Calculated properties

According to r²SCAN with semicore states, an O atom (bonded to 2 Ga and 1 Zn at 1.83 to 2.01 Å) in amorphous InGaZnO4 of low density (4.75 g/cm³) (defect-free, quenched sample 6) (remark: such values missed their lab check; a learned potential made the glass) has a quadrupole coupling C_Q of ¹⁷O of 5.86 MHz.